Relaxed structures from a DFT study of Ga on Al's site near the interface of Al2O3 on GaN(0001)

They can include metastable forms and reference structures, such as a clean host or a free molecule. Learned potentials proposed many of the starting structures, and made any amorphous part.

A periodic cell (Al51Ga76H4N75O79), relaxed in r2SCAN:
285
Lattice="11.4785 0 0 -0.4415 11.47 0 -0.3313 -0.3754 23.6772" pbc="T T T"
N 2.55 3.996 0.048
N 7.875 5.504 0.035
N 0.786 10.077 0.033
N 8.748 2.455 0.109
N 10.963 4.771 0.124
N 4.756 6.255 0.147
N 6.957 8.57 0.13
N 6.536 0.171 0.232
N 0.34 1.683 0.191
N 1.688 7.054 0.245
N 3.903 9.359 0.178
N 10.036 7.834 0.29
N 9.158 10.89 0.281
Ga 5.161 1.472 0.666
Ga 2.156 2.197 0.704
Ga 7.384 3.744 0.69
Ga 4.338 4.455 0.728
Ga 2.54 10.623 0.73
Ga 10.485 3 0.778
Ga 1.242 5.233 0.787
Ga 9.591 6.007 0.805
Ga 6.564 6.768 0.753
Ga 3.486 7.565 0.808
Ga 0.339 8.348 0.828
Ga 5.665 9.827 0.821
Ga 10.965 11.331 0.796
Ga 8.3 0.724 0.851
Ga 8.677 9.089 0.879
N 5.187 1.439 2.653
N 2.115 2.201 2.668
N 10.507 2.966 2.723
N 7.404 3.727 2.674
N 4.319 4.48 2.69
N 1.238 5.254 2.73
N 6.536 6.785 2.715
N 3.443 7.555 2.744
N 2.543 10.619 2.695
N 10.958 11.37 2.737
N 8.29 0.691 2.776
N 9.62 6.009 2.751
N 0.358 8.323 2.762
N 8.724 9.088 2.803
N 5.648 9.852 2.757
Ga 3.435 0.931 3.337
Ga 5.646 3.209 3.33
Ga 4.77 6.265 3.347
Ga 6.509 0.181 3.364
Ga 0.359 1.691 3.36
Ga 8.732 2.48 3.374
Ga 2.56 3.972 3.355
Ga 10.951 4.744 3.384
Ga 7.844 5.499 3.358
Ga 1.679 7.037 3.385
Ga 10.061 7.801 3.386
Ga 6.957 8.565 3.4
Ga 3.87 9.351 3.364
Ga 0.8 10.106 3.395
Ga 9.182 10.88 3.395
N 6.52 0.175 5.312
N 3.428 0.928 5.295
N 0.353 1.685 5.315
N 8.743 2.465 5.325
N 5.647 3.215 5.287
N 2.549 3.974 5.313
N 10.948 4.74 5.335
N 7.849 5.508 5.308
N 4.762 6.278 5.301
N 1.669 7.032 5.332
N 10.065 7.8 5.334
N 6.967 8.578 5.34
N 3.867 9.347 5.314
N 0.789 10.098 5.337
N 9.188 10.875 5.34
Ga 5.188 1.439 5.949
Ga 4.322 4.489 5.929
Ga 6.531 6.787 5.948
Ga 3.437 7.557 5.947
Ga -0.083 -0.093 5.989
Ga 8.292 0.674 5.959
Ga 2.11 2.191 5.974
Ga 10.512 2.953 5.979
Ga 7.407 3.728 5.955
Ga 1.232 5.251 5.981
Ga 9.612 6.015 5.959
Ga 0.35 8.313 5.979
Ga 8.746 9.085 5.968
Ga 5.634 9.861 5.953
Ga 2.548 10.62 5.971
N -0.068 -0.105 7.941
N 8.299 0.662 7.906
N 5.177 1.44 7.894
N 2.102 2.187 7.934
N 10.519 2.939 7.938
N 7.409 3.726 7.904
N 4.32 4.497 7.875
N 1.222 5.248 7.95
N 9.603 6.008 7.906
N 6.539 6.803 7.891
N 3.432 7.563 7.896
N 0.352 8.304 7.929
N 8.763 9.083 7.915
N 5.632 9.872 7.896
N 2.537 10.62 7.917
Ga 6.52 0.19 8.546
Ga 8.736 2.442 8.547
Ga 5.635 3.215 8.523
Ga 2.574 3.966 8.542
Ga 4.769 6.287 8.494
Ga 6.975 8.609 8.51
Ga 3.865 9.358 8.543
Ga 3.428 0.917 8.591
Ga 0.352 1.657 8.627
Ga 10.906 4.739 8.565
Ga 7.837 5.515 8.555
Ga 1.68 7.046 8.565
Ga 10.067 7.779 8.565
Ga 0.797 10.075 8.613
Ga 9.2 10.873 8.571
N 4.777 6.303 10.42
N 6.982 8.66 10.441
N 6.507 0.237 10.481
N 3.41 0.912 10.546
N 8.735 2.447 10.485
N 5.626 3.224 10.46
N 2.6 3.963 10.503
N 10.875 4.739 10.532
N 7.798 5.519 10.515
N 1.7 7.018 10.546
N 10.07 7.746 10.511
N 3.853 9.373 10.48
N 9.227 10.882 10.513
N 0.348 1.628 10.625
N 0.807 10.011 10.572
Ga 1.222 5.207 10.989
Ga 10.475 2.926 11.128
Ga 7.387 3.707 11.079
Ga 4.376 4.539 11.08
Ga 6.505 6.869 11.072
Ga 3.487 7.587 11.075
Ga 8.773 9.104 11.061
Ga 5.631 9.929 11.071
Ga 8.29 0.654 11.187
Ga 5.168 1.473 11.176
Ga 2.127 2.196 11.197
Ga 9.531 6.017 11.234
Ga 0.339 8.228 11.23
Ga 2.536 10.601 11.251
Ga -0.504 11.26 11.304
H 8.323 0.588 12.718
O 1.082 5.018 12.82
O 6.538 7.413 12.836
O 7.309 3.346 12.908
O 4.773 4.703 12.938
O 3.884 7.527 12.879
O 9.067 8.952 12.881
O 5.308 10.094 12.875
O 4.904 1.714 13.02
O 1.869 2.446 13.041
O 10.402 3.038 13.058
O 8.993 6.131 13.072
O 0.222 7.834 13.127
O -0.232 10.694 13.089
O 2.531 10.867 13.111
Al 8.108 7.695 13.636
Al 5.626 3.198 13.799
Al 0.521 3.57 13.756
Al 5.248 8.491 13.796
Al 8.755 2.902 13.888
Al 4.08 6.074 13.875
Al 0.859 6.38 13.916
Al 10.571 9.203 14.025
Al 4.17 11.123 13.963
Al 1.082 11.101 14.37
Al 2.806 2.353 14.571
O 8.656 1.385 14.734
O 2.464 6.152 14.704
O -0.284 5.274 14.838
Al 9.349 5.737 14.804
O 6.928 8.667 14.836
O 4.11 3.514 15.006
O 9.629 7.586 15.019
O 4.246 9.526 14.958
O 5.046 6.876 15.088
O 5.653 0.47 15.189
O 3.1 0.708 15.213
O 8.977 4.057 15.174
O 0.701 9.534 15.231
O 9.468 10.14 15.18
O 0.289 0.687 15.306
O 6.64 2.99 15.326
O 1.305 3.083 15.331
Al 9.916 0.406 15.583
O 7.549 5.997 15.627
Al 7.144 1.169 15.842
Al 7.924 9.701 15.917
Al 6.485 7.356 16.104
Al 7.47 4.288 16.264
Al 2.511 6.524 16.426
O 8.11 -0.196 16.506
Al 4.644 0.84 16.617
Al 0.462 2.003 16.586
Al -0.136 5.207 16.645
Al 4.086 9.217 16.636
Al 4.368 3.962 16.709
O 0.791 6.692 16.753
Al 9.57 7.69 16.838
O 2.669 8.216 16.831
O 10.194 1.584 16.912
Al 0.943 8.886 16.863
O 7.945 8.306 17.044
O 9.774 5.945 17.055
O 3.831 2.369 17.306
O 5.914 4.605 17.344
O 5.336 8.102 17.347
O 6.209 1.472 17.417
O 3.199 5.203 17.386
O 0.107 3.693 17.504
O 10.719 8.852 17.464
O 3.959 10.758 17.518
O 8.472 3.948 17.796
O 1.39 1.318 18.027
Al 9.414 2.53 18.138
O 1.523 9.776 18.449
Al 2.833 2.121 18.679
Al 9.062 5.516 18.736
O 8.343 1.432 19.049
Al 5.057 7.695 19.05
Al 10.156 9.235 19.146
Al 1.437 -0.136 19.182
Al 6.571 1.542 19.173
Al 5.996 4.676 19.16
O 9.635 7.296 19.214
O 2.16 3.637 19.321
Al 2.908 5.333 19.323
O -0.7 10.991 19.273
Al 0.274 3.552 19.372
O 4.671 5.978 19.39
O 1.63 6.625 19.432
O 8.639 10.242 19.361
Al 3.97 10.676 19.38
O 6.094 -0.2 19.513
O 10.592 2.228 19.473
O 10.678 5.014 19.487
O 3.721 8.806 19.454
O 3.216 0.602 19.563
O 5.462 3.023 19.619
Al 9.811 0.519 19.662
O 7.557 5.309 19.741
Al 1.918 8.43 19.659
Ga 6.933 10.011 19.778
Al -0.228 6.707 19.898
O 6.44 8.264 19.912
O 0.104 8.525 20.108
O 1.515 -0.3 21.142
O 3.08 5.119 21.234
O 6.801 1.882 21.294
O 0.566 3.666 21.285
O 3.845 10.621 21.328
O 9.419 0.645 21.445
O 3.509 2.305 21.511
O 5.819 4.726 21.542
O 2.012 8.594 21.487
Al 5.345 2.884 21.594
O 8.951 3.853 21.578
O 10.781 6.32 21.622
Al 3.1 0.475 21.68
Al 7.605 5.172 21.676
O 7.974 6.965 21.73
O 4.828 7.633 21.72
O 9.989 9.257 21.731
O 7.178 9.87 21.677
Al 2.282 3.633 21.833
Al 6.619 8.16 21.837
Al 0.448 9.566 21.766
Al 8.421 2.107 21.909
Al 10.613 4.518 21.926
Al 4.497 5.883 21.965
Al 3.634 8.984 21.999
Al 9.593 7.534 22.139
Al 8.754 10.488 22.134
H -0.023 1.276 22.847
H 6.267 -0.249 22.89
H 1.348 6.718 22.903
N 3.078 0.524 23.643
N 5.312 2.844 23.629

A periodic cell (Al51Ga76H4N75O79), relaxed in r2SCAN:
285
Lattice="11.4785 0 0 -0.4415 11.47 0 -0.3313 -0.3754 23.6772" pbc="T T T"
N 8.703 2.482 0.024
N 0.802 10.111 0.037
N 2.539 4.031 0.067
N 10.943 4.808 0.101
N 4.766 6.294 0.112
N 6.965 8.587 0.101
N 6.536 0.19 0.218
N 0.337 1.718 0.173
N 1.68 7.079 0.236
N 3.915 9.37 0.163
N 9.178 10.933 0.25
N 10.036 7.868 0.263
Ga 5.172 1.493 0.639
Ga 7.37 3.785 0.637
Ga 2.154 2.22 0.697
Ga 10.456 3.024 0.727
Ga 4.34 4.492 0.694
Ga 6.571 6.819 0.723
Ga 2.557 10.637 0.729
Ga 8.303 0.741 0.811
Ga 1.22 5.261 0.785
Ga 9.577 6.048 0.781
Ga 3.485 7.586 0.794
Ga 0.334 8.379 0.817
Ga 8.664 9.134 0.838
Ga 5.689 9.834 0.798
Ga 10.963 11.361 0.779
N 5.188 1.465 2.634
N 7.397 3.751 2.635
N 2.111 2.221 2.664
N 10.492 2.988 2.686
N 4.32 4.502 2.665
N 1.227 5.276 2.728
N 9.611 6.035 2.733
N 6.533 6.805 2.702
N 3.439 7.57 2.735
N 5.648 9.87 2.749
N 2.547 10.636 2.696
N 10.959 11.394 2.73
N 8.29 0.715 2.75
N 0.354 8.345 2.755
N 8.724 9.114 2.782
Ga 6.511 0.2 3.343
Ga 3.437 0.952 3.325
Ga 0.348 1.716 3.344
Ga 5.646 3.231 3.312
Ga 2.558 3.994 3.339
Ga 7.838 5.52 3.34
Ga 4.772 6.285 3.334
Ga 8.722 2.501 3.351
Ga 10.937 4.763 3.367
Ga 1.673 7.058 3.379
Ga 10.053 7.827 3.373
Ga 6.961 8.585 3.383
Ga 3.874 9.367 3.357
Ga 0.798 10.129 3.389
Ga 9.181 10.903 3.377
N 6.518 0.191 5.302
N 3.426 0.944 5.292
N 0.344 1.704 5.308
N 8.736 2.482 5.313
N 5.644 3.231 5.278
N 2.544 3.992 5.306
N 10.939 4.754 5.328
N 7.846 5.52 5.3
N 4.759 6.291 5.297
N 1.663 7.047 5.332
N 10.059 7.814 5.331
N 6.966 8.592 5.335
N 3.865 9.36 5.314
N 0.783 10.114 5.338
N 9.184 10.891 5.334
Ga 5.188 1.454 5.942
Ga 4.318 4.502 5.924
Ga 6.529 6.8 5.943
Ga 3.433 7.57 5.943
Ga 5.635 9.875 5.945
Ga 11.389 -0.076 5.986
Ga 8.289 0.69 5.952
Ga 2.103 2.207 5.964
Ga 10.504 2.97 5.975
Ga 7.403 3.744 5.952
Ga 1.222 5.263 5.977
Ga 9.606 6.029 5.959
Ga 0.342 8.327 5.978
Ga 8.743 9.101 5.965
Ga 2.546 10.635 5.967
N -0.076 -0.093 7.95
N 8.296 0.674 7.91
N 5.176 1.447 7.897
N 2.093 2.197 7.933
N 10.511 2.95 7.942
N 7.404 3.736 7.91
N 4.314 4.501 7.876
N 9.597 6.017 7.918
N 6.537 6.809 7.896
N 3.424 7.57 7.899
N 0.342 8.312 7.937
N 8.761 9.093 7.922
N 5.631 9.881 7.897
N 2.532 10.629 7.922
N 1.209 5.254 7.957
Ga 5.631 3.222 8.529
Ga 2.566 3.973 8.544
Ga 4.764 6.293 8.491
Ga 6.973 8.615 8.514
Ga 3.865 9.364 8.538
Ga 6.519 0.198 8.55
Ga 3.422 0.931 8.587
Ga 0.344 1.671 8.635
Ga 8.731 2.453 8.555
Ga 10.894 4.743 8.584
Ga 7.833 5.521 8.572
Ga 1.671 7.052 8.568
Ga 10.059 7.787 8.581
Ga 0.79 10.083 8.612
Ga 9.191 10.882 8.58
N 4.77 6.304 10.42
N 6.982 8.661 10.45
N 6.512 0.239 10.498
N 8.729 2.453 10.498
N 5.621 3.222 10.474
N 2.591 3.965 10.511
N 7.793 5.517 10.547
N 10.058 7.746 10.541
N 3.856 9.374 10.482
N 9.215 10.885 10.536
N 3.402 0.925 10.551
N 0.338 1.636 10.644
N 10.856 4.732 10.567
N 1.686 7.019 10.558
N 0.801 10.014 10.581
Ga 1.21 5.204 10.999
Ga 7.379 3.701 11.11
Ga 4.37 4.54 11.086
Ga 6.494 6.871 11.08
Ga 3.478 7.585 11.072
Ga 8.765 9.106 11.092
Ga 5.633 9.927 11.08
Ga 8.288 0.669 11.202
Ga 5.163 1.47 11.182
Ga 2.116 2.205 11.22
Ga 10.455 2.918 11.184
Ga 0.33 8.23 11.246
Ga 2.541 10.607 11.229
Ga 9.519 6.016 11.284
Ga -0.51 11.265 11.305
H 8.365 0.671 12.749
O 1.06 5 12.829
O 6.529 7.416 12.842
O 7.29 3.286 12.935
O 4.757 4.686 12.941
O 3.866 7.514 12.878
O 9.051 8.963 12.93
O 5.336 10.092 12.891
O 4.928 1.645 13.046
O 1.856 2.45 13.078
O 10.362 2.937 13.142
O 8.997 6.143 13.149
O -0.253 10.709 13.105
O 2.56 10.87 13.091
O 0.2 7.837 13.161
Al 8.099 7.676 13.658
Al 5.625 3.154 13.834
Al 0.482 3.571 13.802
Al 5.221 8.479 13.795
Al 4.04 6.054 13.878
Al 0.828 6.361 13.923
Al 8.664 2.8 14
Al 4.208 11.166 13.963
Al 10.563 9.196 14.065
Al 1.156 11.105 14.295
Al 2.799 2.382 14.604
O 2.427 6.167 14.721
O -0.309 5.235 14.823
Al 9.316 5.744 14.926
O 6.943 8.603 14.871
O 4.23 9.531 14.946
O 8.645 1.271 14.98
O 4.131 3.525 15.004
O 5.012 6.871 15.076
O 9.591 7.648 15.134
O 3.136 0.722 15.201
O 0.469 0.761 15.236
O 8.951 4.025 15.197
O 0.703 9.601 15.22
O 9.449 10.247 15.215
O 5.65 0.468 15.259
O 6.667 2.922 15.349
O 1.332 3.147 15.393
Al 10.197 0.476 15.453
O 7.503 5.964 15.696
Al 7.965 9.63 15.895
Al 7.113 1.04 16.035
Al 6.417 7.308 16.105
Al 7.454 4.228 16.316
Al 2.447 6.513 16.461
Al 4.56 0.85 16.637
Al -0.156 5.087 16.623
Al 4.05 9.229 16.626
Al 0.629 1.982 16.682
Al 4.359 3.973 16.718
O 2.598 8.235 16.815
O 7.226 10.871 16.838
O 10.374 1.388 16.947
O 9.731 5.842 16.948
O 0.767 6.514 16.865
Al 0.977 9.09 16.882
Al 9.612 7.63 17.058
O 7.958 8.358 17.173
O 3.806 2.389 17.276
O 5.316 8.13 17.336
O 5.912 4.567 17.379
O 3.237 5.234 17.389
O 10.768 8.921 17.437
O 6.168 1.499 17.531
O -0.047 3.571 17.513
O 3.94 10.758 17.518
O 8.506 3.842 17.795
O 1.559 1.443 18.147
Al 9.61 2.511 18.055
O 1.539 9.866 18.463
Ga 7.121 9.818 18.634
Al 9.058 5.397 18.689
O 8.482 1.326 18.851
Al 3.202 2.321 18.928
O 9.687 7.224 18.977
Al 5.06 7.753 19.082
Al 10.302 9.384 19.117
Al 1.562 -0.007 19.221
Al 6.777 1.267 19.174
Al 5.878 4.711 19.197
O 2.129 3.731 19.326
Al 2.914 5.374 19.346
O -0.591 11.082 19.297
Al 0.311 3.522 19.411
O 4.644 6.065 19.4
O 1.655 6.672 19.446
O 3.717 8.849 19.443
O 8.737 10.204 19.362
Al 4.101 10.677 19.411
O 5.838 11.051 19.393
O 10.616 2.223 19.525
O 10.7 4.989 19.451
O 3.387 0.634 19.612
O 4.847 3.249 19.622
Al 9.865 0.516 19.662
O 7.523 5.276 19.676
O 6.532 8.368 19.721
Al 1.926 8.476 19.656
Al -0.216 6.703 19.815
O 0.102 8.526 20.071
O 6.758 2.045 20.941
O 1.574 -0.26 21.147
O 0.547 3.699 21.311
O 3.08 5.164 21.268
O 9.365 0.695 21.399
O 3.931 10.658 21.353
O 3.401 2.324 21.527
Al 5.221 2.964 21.491
O 8.928 3.897 21.534
O 5.822 4.769 21.465
O 10.74 6.359 21.545
O 2.028 8.661 21.474
Al 7.604 5.235 21.624
O 7.987 7.025 21.633
O 4.885 7.693 21.612
Al 6.673 8.304 21.639
Al 3.142 0.483 21.695
O 10.028 9.317 21.722
O 7.151 9.941 21.741
Al 8.375 2.156 21.812
Al 0.463 9.618 21.779
Al 2.244 3.694 21.864
Al 10.588 4.564 21.901
Al 4.519 5.952 21.93
Al 3.673 9.019 21.984
Al 9.593 7.597 22.114
Al 8.7 10.513 22.073
H -0.016 1.304 22.829
H 6.301 -0.306 22.881
H 1.344 6.738 22.893
N 5.304 2.866 23.542
N 3.087 0.543 23.651
N 7.537 5.171 23.666

A periodic cell (Al51Ga76H4N75O79), relaxed in HSE06:
285
Lattice="11.4785 0 0 -0.4415 11.47 0 -0.3313 -0.3754 23.6772" pbc="T T T"
N 7.866 5.489 0.045
N 0.801 10.084 0.045
N 8.748 2.449 0.115
N 2.53 4 0.084
N 10.961 4.781 0.126
N 6.546 0.165 0.237
N 0.343 1.683 0.198
N 4.752 6.259 0.175
N 6.966 8.543 0.16
N 3.909 9.362 0.192
N 1.689 7.058 0.259
N 10.052 7.828 0.292
N 9.162 10.883 0.282
Ga 5.168 1.478 0.678
Ga 2.164 2.19 0.708
Ga 7.361 3.731 0.675
Ga 2.551 10.623 0.749
Ga 10.482 3.005 0.772
Ga 4.316 4.463 0.754
Ga 1.23 5.239 0.805
Ga 9.582 5.999 0.801
Ga 6.56 6.741 0.776
Ga 3.487 7.569 0.822
Ga 0.348 8.353 0.837
Ga 5.675 9.821 0.829
Ga 10.971 11.333 0.8
Ga 8.307 0.724 0.852
Ga 8.69 9.078 0.883
N 5.192 1.439 2.667
N 2.119 2.199 2.677
N 10.509 2.97 2.724
N 7.403 3.725 2.676
N 4.313 4.487 2.716
N 1.234 5.26 2.746
N 6.536 6.782 2.735
N 2.547 10.62 2.712
N 10.96 11.372 2.742
N 8.296 0.688 2.779
N 9.619 6.012 2.753
N 3.443 7.56 2.759
N 0.36 8.328 2.771
N 8.73 9.087 2.807
N 5.655 9.851 2.765
Ga 3.439 0.934 3.345
Ga 5.647 3.213 3.333
Ga 6.515 0.182 3.368
Ga 0.36 1.695 3.361
Ga 8.733 2.481 3.37
Ga 2.555 3.974 3.363
Ga 10.948 4.747 3.388
Ga 7.847 5.495 3.36
Ga 4.769 6.27 3.36
Ga 1.679 7.041 3.395
Ga 10.064 7.8 3.39
Ga 6.963 8.564 3.405
Ga 3.876 9.354 3.374
Ga 0.802 10.11 3.404
Ga 9.186 10.88 3.399
N 6.525 0.178 5.317
N 3.431 0.933 5.304
N 0.354 1.689 5.318
N 8.747 2.467 5.327
N 5.65 3.221 5.294
N 2.546 3.98 5.321
N 10.95 4.746 5.341
N 7.856 5.513 5.312
N 4.766 6.287 5.313
N 1.671 7.039 5.343
N 10.07 7.804 5.34
N 6.974 8.584 5.347
N 3.873 9.353 5.325
N 0.791 10.102 5.347
N 9.192 10.877 5.346
Ga 5.193 1.444 5.947
Ga 4.322 4.496 5.926
Ga 6.538 6.791 5.949
Ga -0.081 -0.087 5.992
Ga 8.296 0.678 5.96
Ga 2.111 2.198 5.974
Ga 10.516 2.959 5.978
Ga 7.413 3.734 5.95
Ga 1.231 5.257 5.988
Ga 9.618 6.02 5.965
Ga 3.439 7.564 5.952
Ga 0.351 8.318 5.987
Ga 8.753 9.088 5.973
Ga 5.642 9.866 5.958
Ga 2.552 10.626 5.974
N -0.067 -0.097 7.948
N 8.301 0.667 7.913
N 5.182 1.449 7.894
N 2.103 2.198 7.934
N 10.527 2.95 7.939
N 7.421 3.738 7.899
N 4.319 4.51 7.869
N 9.615 6.019 7.915
N 6.548 6.811 7.893
N 3.434 7.571 7.901
N 0.355 8.311 7.941
N 8.773 9.088 7.923
N 5.639 9.879 7.904
N 2.54 10.627 7.923
N 1.224 5.258 7.959
Ga 8.745 2.451 8.535
Ga 5.641 3.233 8.5
Ga 2.578 3.977 8.541
Ga 4.777 6.298 8.487
Ga 6.986 8.614 8.512
Ga 3.871 9.362 8.536
Ga 6.519 0.201 8.55
Ga 3.429 0.93 8.581
Ga 0.356 1.668 8.627
Ga 10.911 4.746 8.576
Ga 7.85 5.527 8.555
Ga 1.684 7.054 8.573
Ga 10.073 7.786 8.583
Ga 0.798 10.081 8.611
Ga 9.202 10.878 8.575
N 5.638 3.257 10.424
N 4.792 6.321 10.41
N 6.998 8.668 10.444
N 6.495 0.25 10.497
N 3.405 0.929 10.536
N 8.748 2.457 10.471
N 2.607 3.978 10.502
N 7.822 5.535 10.517
N 10.078 7.754 10.537
N 3.86 9.377 10.477
N 9.226 10.887 10.522
N 0.352 1.637 10.625
N 10.882 4.745 10.551
N 1.706 7.03 10.558
N 0.811 10.019 10.576
Ga 7.399 3.72 11.043
Ga 1.23 5.217 11.001
Ga 10.48 2.931 11.138
Ga 4.384 4.558 11.066
Ga 6.522 6.872 11.068
Ga 3.5 7.588 11.079
Ga 8.782 9.11 11.088
Ga 5.64 9.923 11.053
Ga 8.288 0.674 11.163
Ga 5.156 1.524 11.159
Ga 2.13 2.217 11.202
Ga 2.547 10.616 11.204
Ga 9.541 6.022 11.27
Ga 0.347 8.237 11.25
Ga -0.501 11.272 11.291
H 8.327 0.639 12.702
O 1.098 5.035 12.832
O 6.603 7.395 12.831
O 4.809 1.94 12.93
O 7.321 3.376 12.865
O 4.768 4.779 12.915
O 3.9 7.511 12.879
O 9.09 8.97 12.918
O 5.346 9.995 12.869
O 1.842 2.467 13.042
O 10.397 3.01 13.075
O 9.045 6.143 13.133
O -0.233 10.714 13.09
O 2.569 10.842 13.091
O 0.235 7.859 13.163
Al 5.606 3.308 13.735
Al 8.16 7.682 13.663
Al 0.51 3.596 13.784
Al 5.312 8.384 13.798
Al 8.725 2.91 13.88
Al 4.04 6.077 13.91
Al 0.842 6.381 13.935
Al 4.179 10.888 13.927
Al 10.583 9.214 14.064
Al 1.14 11.148 14.305
Al 2.836 2.411 14.53
O 8.658 1.337 14.746
O 2.437 6.203 14.749
O -0.285 5.24 14.823
Al 9.344 5.745 14.915
O 6.98 8.627 14.852
O 5.531 0.471 15.001
O 4.125 3.589 14.997
O 4.266 9.42 14.965
O 5.095 6.867 15.053
O 9.643 7.631 15.105
O 0.42 0.792 15.168
O 3.037 0.76 15.219
O 6.66 2.984 15.212
O 8.975 4.028 15.174
O 0.722 9.637 15.232
O 9.453 10.255 15.213
Al 10.149 0.511 15.363
O 1.351 3.154 15.355
Al 7.022 1.178 15.573
O 7.533 5.949 15.667
Al 7.974 9.648 15.937
Al 6.509 7.33 16.118
Al 7.467 4.225 16.285
Al 4.496 0.843 16.486
Al 2.429 6.485 16.499
O 7.259 11.102 16.549
Al 0.629 1.976 16.632
Al -0.153 5.064 16.625
Al 4.352 3.957 16.725
Al 4.076 9.16 16.651
O 10.334 1.443 16.838
O 2.596 8.213 16.834
O 0.758 6.491 16.891
Al 0.993 9.095 16.881
O 9.737 5.825 16.952
Al 9.621 7.608 17.028
O 7.975 8.29 17.088
O 6.147 1.449 17.181
O 3.82 2.367 17.284
O 5.332 8.059 17.348
O 5.927 4.513 17.372
O 3.235 5.21 17.405
O 10.788 8.89 17.428
O 3.959 10.754 17.444
O -0.009 3.555 17.506
O 8.513 3.821 17.764
Al 9.57 2.463 18.021
Al 7.145 0.392 18.062
O 1.514 1.399 18.114
O 1.557 9.849 18.477
Al 9.065 5.353 18.695
O 8.499 1.191 18.752
Al 3.303 2.323 18.969
O 9.699 7.206 18.991
Al 5.048 7.657 19.052
Al 10.33 9.329 19.099
Al 1.555 -0.013 19.206
Al 5.894 4.629 19.201
O 5.871 10.837 19.219
O 2.136 3.675 19.349
O 8.754 10.15 19.316
Al 4.072 10.651 19.348
O -0.601 11.043 19.315
Al 0.313 3.469 19.384
O 10.71 4.955 19.449
Al 2.925 5.314 19.376
O 4.638 5.995 19.414
O 3.744 8.808 19.42
O 10.565 2.201 19.5
O 1.674 6.639 19.46
O 3.387 0.604 19.595
Al 9.872 0.508 19.675
O 4.81 3.266 19.676
O 7.541 5.184 19.709
Al 1.941 8.441 19.657
Al -0.2 6.66 19.812
Ga 7.131 9.642 19.782
O 6.482 7.998 19.946
O 0.118 8.494 20.078
O 1.59 -0.285 21.146
O 0.542 3.624 21.311
O 3.048 5.128 21.306
O 3.969 10.617 21.318
O 9.317 0.619 21.406
O 6.738 2.101 21.355
O 5.806 4.773 21.535
O 2.038 8.646 21.474
O 3.407 2.279 21.555
Al 5.241 2.942 21.562
O 8.971 3.85 21.591
O 10.784 6.314 21.555
Al 3.166 0.452 21.689
Al 7.607 5.118 21.653
O 8.028 6.906 21.735
O 10.039 9.26 21.745
O 7.252 9.723 21.653
O 4.823 7.638 21.756
Al 0.482 9.594 21.777
Al 8.351 2.128 21.905
Al 2.239 3.638 21.871
Al 10.613 4.516 21.919
Al 6.633 8.048 21.9
Al 4.477 5.89 21.991
Al 3.663 9.002 22.014
Al 9.633 7.522 22.143
Al 8.766 10.466 22.139
H 6.251 -0.243 22.896
H -0.009 1.287 22.857
H 1.353 6.71 22.918
N 3.099 0.508 23.66
N 5.264 2.86 23.657
